the interface between epitaxial strontium titanate and germanium(001), with 0 added O atoms was studied in r²SCAN with dielectric-dependent hybrid r²SCAN band edges (remark: this method failed its lab check), where its photoemission threshold equals 1.40 eV.